Calculations on Si-substituted Pbca Hf0.5Zr0.5O2 (antipolar orthorhombic), Si/(all cations) = 6.25% (on a (111) polar-phase template at +2% epitaxial strain, in its own energetically favored orientation, one Hf15Zr15Si2O64 quasirandom configuration) with r2SCAN+rVV10 (remark: not checked against measurements) yield an energy relative to the monoclinic film of 38.0 meV per formula unit.
With DFT-LDA, we obtain for tetragonal (P42/nmc) HfO2 doped with 6.25 at.% Si (cation basis) (on a (001) polar-phase template at +3% epitaxial strain, in its own energetically favored orientation, one Hf30Si2O64 quasirandom configuration) (remark: the same calculation in r2SCAN+rVV10 missed its lab check; the tetragonal cell is distorted, and is tetragonal only on average) an energy relative to the monoclinic film of 61.2 meV per formula unit.